We ran HSE06 on m-HfO2 (P21/c) with Si on 6.25% of cation sites, layered dopant ordering in contiguous cation planes normal to the polar-phase c axis (no applied stress or strain, modeled with a Hf30Si2O64 cell) and found that its average clamped static dielectric constant is 16.7, its smallest principal component of the clamped static dielectric tensor is 14.2, its intermediate principal component of the static permittivity tensor (clamped) is 16.7 and its largest principal static relative permittivity ε^S is 19.1.
We ran PBEsol on t-phase (P42/nmc) Hf0.5Zr0.5O2 with Al and Ga dopants on 3.12% and 3.12% of the cation sites and compensating vacancies on 1.56% of the O sublattice (fully relaxed Hf15Zr15AlGaO63 supercell, one special quasi-random structure) (remark: the same calculation in r2SCAN+rVV10 missed its lab check; the tetragonal cell is distorted, and is tetragonal only on average; the cell is held, and may deform if free; linear only in small fields) and found that its average clamped static dielectric constant is 37.7, its smallest principal component of the clamped static dielectric tensor is 20.8, its intermediate principal component of the static permittivity tensor (clamped) is 44.8 and its largest principal static relative permittivity ε^S is 47.5.
When monoclinic (P21/c) HfO2 with Al on 6.25% of the cation sites and compensating vacancies on 1.56% of the O sites (clamped to the polar phase's (111) plane at +2% biaxial strain, in its own lowest orientation, one quasi-random Hf30Al2O63 cell) is calculated with LDA (remark: not checked against measurements), the average clamped static dielectric constant is 18.6, the out-of-plane static dielectric constant (constant strain, long axis ~55° and twofold axis ~55° from the film normal, normal inside the obtuse angle) is 18.5, the direction-averaged optical permittivity is 5.03, the smallest principal component of the clamped static dielectric tensor is 15.6, the intermediate principal component of the static permittivity tensor (clamped) is 19.1 and the largest principal static relative permittivity ε^S is 21.0.
When a rutile TiO2 supercell (8 formula units) with 1 Al and 1 Ta substituting for Ti atoms (monodomain (110) epilayer, -2% biaxial strain, most stable arrangement identified, sp. gr. Cm, ideal rutile crystal axes a ≤ b, constant-strain conditions at 0 K) is calculated with PBEsol (remark: the same calculation in r2SCAN+rVV10 missed its lab check; for one orientation of the dopants; the cell is polar, so this may be a frozen ferroelectric's response; undoped rutile TiO2 comes out much too soft), the ⟨εs⟩ is 63.1, the out-of-plane ε(0) is 92.5, the static εr (E ∥ a) is 65.8, the εb(0) is 65.8 and the c-axis static κ is 57.9.